Computed values

At the r²SCAN+rVV10 level, Ta7Te4Se9 (space group P1) shows a density ρ of 9.08 g/cm3, a decomposition energy ΔEd (compound minus competing phases) of 15 meV atom⁻¹, a cohesive energy of the solid of 5.39 eV atom⁻¹ and a N(EF) of 0.24 per eV per atom.
According to r²SCAN, BaSr3Ni4 (space group P3m1) has a density ρ of 4.45 g/cm3, a decomposition energy ΔEd (compound minus competing phases) of 22 meV atom⁻¹, a cohesive energy of the solid of 3.28 eV atom⁻¹ and a N(EF) of 0.45 per eV per atom.
At the r²SCAN level, hexagonal HfMoC2 (space group P63/mmc) shows a density ρ of 11.08 g/cm3, a decomposition energy ΔEd (compound minus competing phases) of -6 meV atom⁻¹, a cohesive energy of the solid of 7.44 eV atom⁻¹ and a N(EF) of 0.03 per eV per atom.
According to r²SCAN, orthorhombic GaVO4 (gallium orthovanadate) (space group Cmcm) has a density ρ of 4.46 g/cm3, a decomposition energy ΔEd (compound minus competing phases) of -15 meV atom⁻¹ and a cohesive energy of the solid of 5.48 eV atom⁻¹.
At the r²SCAN level, tetragonal Ta5Re2Pt2 (space group I4/mmm) shows a density ρ of 18.50 g/cm3, a decomposition energy ΔEd (compound minus competing phases) of 30 meV atom⁻¹, a cohesive energy of the solid of 7.89 eV atom⁻¹ and a N(EF) of 0.31 per eV per atom.
At the r²SCAN level, PbAl4O7 (space group C2/c) shows a density ρ of 4.46 g/cm3, a decomposition energy ΔEd (compound minus competing phases) of 32 meV atom⁻¹ and a cohesive energy of the solid of 6.02 eV atom⁻¹.
At the r²SCAN level, hexagonal Re7MnB16 (space group P-6m2) shows a density ρ of 11.88 g/cm3 and a decomposition energy ΔEd (compound minus competing phases) of 25 meV atom⁻¹.
At the r²SCAN level, rhombohedral SrSnF6 (space group R-3) shows a density ρ of 5.05 g/cm3, a decomposition energy ΔEd (compound minus competing phases) of 14 meV atom⁻¹ and a cohesive energy of the solid of 4.61 eV atom⁻¹.
According to r²SCAN, Sc8Pt24B (space group P63mc) has a density ρ of 16.26 g/cm3, a decomposition energy ΔEd (compound minus competing phases) of 46 meV atom⁻¹, a cohesive energy of the solid of 6.37 eV atom⁻¹ and a N(EF) of 0.63 per eV per atom.
At the r²SCAN level, BaMgSb (space group P4/nmm) shows a density ρ of 4.76 g/cm3, a decomposition energy ΔEd (compound minus competing phases) of 155 meV atom⁻¹, a cohesive energy of the solid of 2.92 eV atom⁻¹ and a N(EF) of 0.25 per eV per atom.
At the r²SCAN level, cubic K3Cu3Nb2O2Te6 (space group I213) shows a density ρ of 4.41 g/cm3, a decomposition energy ΔEd (compound minus competing phases) of 65 meV atom⁻¹ and a cohesive energy of the solid of 3.92 eV atom⁻¹.
According to r²SCAN+rVV10, KNaBi2Te4 (space group R-3m) has a density ρ of 6.00 g/cm3, a decomposition energy ΔEd (compound minus competing phases) of 1 meV atom⁻¹ and a cohesive energy of the solid of 2.83 eV atom⁻¹.